formula & case & functional & remark & ionic polarization P$_{ion}$ (nominal charges) [μC/cm²] \\
\hline
rutile-structured TiO$_2$ with 2 aluminum substituted for titanium and 1 missing oxygen atom per 16 formula units & lowest arrangement found, (100) film clamped to the lattice of RuO2, space group P1, the ideal rutile cell's axes & DFT (PBEsol) & not checked against measurements; the rutile cell can't hold a distortion that may lower it; the cell is polar, so this may be a frozen ferroelectric's response; undoped rutile TiO2 comes out much too soft; includes local shifts around the defects & 23.7 \\